PBEsol gives InCu$_{3}$O$_{2}$ (R$\bar{3}$m, rhombohedral) a lattice constant a of 5.740 Å, a lattice constant c of 9.734 Å, a density of 6.052 g/cm³, a mean distance to the nearest neighbour of 1.940 Å and a shortest distance between two atoms of 1.837 Å.
PBEsol predicts that a (010)-oriented film of iron ditelluride (FeTe$_{2}$) (around 9 Å in thickness) has a lattice constant a of 3.834 Å, a lattice constant b of 5.164 Å, a mean distance to the nearest neighbour of 2.496 Å and a height between the outermost atoms of 8.245 Å.